B3LYP-D4/C-PCM predicts that the second reaction intermediate of Si-O bond breaking in the wet etching of SiO2 by aqueous H2F3⁻ (cluster model SiF3-OSiH3) (3 further explicit waters, etchant at 1 mol/L, associative path; at this point: adduct) has a Si–O distance to the leaving group of 1.801 angstrom.
r2SCAN on PBEsol geometries predicts that a random distribution of interstitial oxygen in cubic RuSi in Pm-3m (defect-to-lattice-site ratio 2.8:100) has an approximate percentage of the projected density of states at E_F on Si atoms of 18 %, an approximate percentage of the projected density of states at E_F on Ru atoms of 81 % and an approximate percentage of the projected density of states at E_F on O atoms of 1 %.
r2SCAN ΔSCF gives an O atom (of a hydroxyl; neighbours Zn at 1.93 Å (which has 4 O), In at 2.13 Å (6 O), Zn at 2.17 Å (5 O); H at 0.979 Å; 0.98 Å from the defect) at interstitial H (charge +1; as a hydroxyl; nearest metals Zn at 2.2 Å, Zn at 2.4 Å, In at 2.5 Å, Ga at 2.7 Å and Ga at 2.8 Å) in amorphous InGaZnO4 (remark: a learned potential made the glass; without the cell's charged background, about 0.2 eV higher per unit of positive charge) a core-electron binding energy shift ΔCEBE of O 1s from the O mean in the defect-free film of 1.57 eV.
rev-vdW-DF2 predicts that CCHCH(C)O* → CCHO* + CHC* on Ir(211) (remark: not checked against measurements) has a reaction energy for separately adsorbed reactants and products of -0.99 eV.
DFT-PBEsol gives a freestanding (10-10) thin film (t = 1.06 nm) of hexagonal Co in P63/mmc (10 atomic planes, top and bottom Co-terminated and truncated 0.71 Å above the next plane, [0001] transport at 300 K) (remark: not checked against measurements) a ballistic Landauer conductance per width of 14.2 G₀/nm, a ballistic conductance normalised to cross-sectional area of 1.03 ×10¹⁵ S/m², a bulk-normalized ballistic conductance per area of 0.746, a ratio of electrical conductivity to that of the bulk for a common constant relaxation time of 0.652 and a G↑/(G↑ + G↓) in the ballistic limit (↑ = majority spin) of 38 %.
ωB97M-V//ωB97X-D3(BJ) predicts that the gas-phase dissociative electron attachment e⁻ + MoO2(OiPr) → MoO(OiPr) + O⁻ (remark: not checked against measurements) has a thermochemical threshold at 0 K of 4.74 eV.
r2SCAN+rVV10 predicts that the etch step ClF3(g) → ClF (near the surface, with no covalent bond to it) + 2 F (together on the site's own Si), with the surface's Si-Si (the named bond) parted (the first reaction of ClF3 near the Si-Si back bond of (*Si)3SiF) on F-terminated Si(111) with one F per top-layer Si atom (periodic surface cell, 1.15 nm² in area) (remark: not checked against measurements) has an E_ads before reaction (negative = bound) of -0.31 eV and a reaction energy relative to the separated reactants of -4.15 eV.
r2SCAN+rVV10 gives the reaction MoOF4 → MoOF3* + F* at a full inhibitor layer of aniline (bound by aniline → C6H6N* + ½ H2; 4.5 per nm²) on TiN(100) (clean surface) (1.78 nm² of surface per supercell) (remark: not checked against measurements; other bonds change too; the inhibitors move aside, over an unknown barrier) a reaction energy from the separated reactants to the adsorbed products of -3.43 eV.
HSE06 on r2SCAN geometries gives an O atom (bonded to 3 In; 2.95 Å from the defect) at interstitial H (charge +1; as a hydroxyl; nearest metals Ga at 2.5 Å, In at 2.7 Å, Ga at 2.9 Å, Ga at 3.2 Å and In at 3.2 Å) in indium gallium oxide (amorphous, 3 In per 1 Ga) (remark: such values missed their lab check; a learned potential made the glass) a nuclear quadrupole coupling constant C_Q of ¹⁷O of 4.06 MHz.
B2GP-PLYP-D3(BJ)//ωB97X-D3(BJ) gives the gas-phase dissociative electron attachment e⁻ + Ru(Me-amd)2(CO) → Ru(Me-amd)2⁻ + CO (Me-amd: N,N'-dimethylacetamidinato) (remark: not checked against measurements; the double hybrid and the other functionals disagree; spin-contaminated; an electronic state is unsure) a thermochemical threshold at 0 K of 2.42 eV.
PW6B95-D3(BJ)//ωB97X-D3(BJ) predicts that the product complex of the gas-phase protolysis Ru(EtCp)(dmpd) + CH3OH → Ru(CH3O)(EtCp) + Hdmpd (singlet; Hdmpd: 2,4-dimethyl-1,3-pentadiene, dmpd: 2,4-dimethylpentadienyl) (remark: not checked against measurements) has a relative enthalpy ΔH at 298 K (isolated reactants taken as zero) of 40.9 kJ mol⁻¹.
DFT (r2SCAN) gives rhombohedral CaIr3Si7 in R-3c an a_hex of 7.603 angstrom and a c (hexagonal axes) of 19.997 angstrom.
r2SCAN+rVV10 predicts that P42/nmc tetragonal HfO2, Sc on 12.5% of cation sites, compensating O vacancies on 3.12% of O sites (zero stress, one Hf28Sc4O62 special quasirandom structure (SQS)) (remark: not checked against measurements; the tetragonal cell is distorted, and is tetragonal only on average) has a minimum pseudocubic lattice parameter of 5.058 angstrom, a median of the three pseudocubic lattice parameters of 5.058 angstrom and a largest of the three pseudocubic cell lengths of 5.125 angstrom.
DFT (r2SCAN) predicts that wurtzite AlN with Mg on 8.33% of the cation sites and Zr on 8.33% of the cation sites ((0001) film at -1% biaxial strain, one quasi-random Al40Mg4Zr4N48 cell, single domain) (remark: the same calculation in r2SCAN+rVV10 missed its lab check) has a d33,eff of a clamped film along the film normal of 4.95 pm/V.
ωB97M-V//r2SCAN+rVV10 predicts that AlMe2Cl adsorbed on fluorinated monoclinic ZrO2(001), with 7.5 bridging F per nm² (coverage 0.93 per nm², intact) (remark: not checked against measurements) has an adsorption energy with respect to 1/2 (AlMe2Cl)2(g) of -1.40 eV.
PBE0-D3(BJ)/SMD//B3LYP-D4 gives the aqueous cleavage of the Al-O bond of Al(OH)2(H2O)-OSi(OH)3 (a cluster model of a silicate of Al) by oxalic acid (3 further explicit waters, etchant at 1 mol/L, a path on which the metal first binds the new group) (remark: this method missed its lab check; includes the metal's uptake of water; the metal may hold too few waters; forms with a further bridge, which can be much lower, were left out) a free energy of intermediate 3 with respect to the isolated reactants at 25 °C (bond not yet cleaved, metal bearing a new group other than water) of -56.2 kJ mol⁻¹, a G_rel of the 4th TS (Al–O bond-breaking step, 25 °C, separated reactants as reference) of -35.5 kJ mol⁻¹ and a Gibbs free energy of the product complex relative to the separated reactants at 25 °C of -52.1 kJ mol⁻¹.